a-InGaZnO$_{4}$ (cooling rate 270 K/ps), O atom (bonded to 1 Ga and 2 Zn at 1.83 to 1.91 Å), defect-free, melt-quenched sample 3
functional: r2SCAN
remark: such values missed their lab check; a learned potential made the glass
¹⁷O quadrupolar coupling constant C_Q: 5.18 MHz
EFG tensor asymmetry: 0.58